First-principles data

* amorphous InGaZnO_x (In/Ga/Zn molar ratio 1/3/2), O atom (bonded to 1 In and 2 Ga; 3.02 Å from the defect) at an O vacancy holding one H (charge +1; as H on metal; the missing O was bonded to 2 In, 1 Ga and 1 Zn; nearest metals Ga at 1.7 Å, In at 2.1 Å, In at 2.6 Å, Zn at 2.6 Å and Ga at 3.7 Å): r2SCAN (remark: not checked against measurements; a learned potential made the glass; without the cell's charged background, about 0.2 eV higher per unit of positive charge; with the core hole its sign may differ) initial-state chemical shift of the O 1s binding energy from its mean in the defect-free film 0.24 eV, defect-induced initial-state shift in the O 1s binding energy of the same atom 0.08 eV
* amorphous InGaZnO4 of low density (4.75 g/cm³), O atom (bonded to 2 Ga and 2 Zn; 3.62 Å from the defect) at interstitial H (charge +1; as a hydroxyl; nearest metals Ga at 2.4 Å, Ga at 2.6 Å, Zn at 2.7 Å, Zn at 2.9 Å and In at 3.2 Å): r2SCAN (remark: not checked against measurements; a learned potential made the glass; without the cell's charged background, about 0.2 eV higher per unit of positive charge; with the core hole its sign may differ) initial-state chemical shift of the O 1s binding energy from its mean in the defect-free film 1.02 eV, defect-induced initial-state shift in the O 1s binding energy of the same atom 0.27 eV
* amorphous InGaZnO_x (In/Ga/Zn molar ratio 1/1/2), O atom (bonded to 1 In and 2 Ga; 2.95 Å from the defect) at interstitial H (charge -1; as a hydroxyl; nearest metals Zn at 2.6 Å, Zn at 2.6 Å, Ga at 2.6 Å, Ga at 2.6 Å and In at 2.9 Å): r2SCAN (remark: not checked against measurements; a learned potential made the glass; metals trap two of the electrons, and in HSE06 such forms are almost never as stable as charge +1; includes a lasting rearrangement of the glass; without the cell's charged background, about 0.2 eV higher per unit of positive charge; with the core hole its sign may differ) initial-state chemical shift of the O 1s binding energy from its mean in the defect-free film 0.32 eV, defect-induced initial-state shift in the O 1s binding energy of the same atom -0.45 eV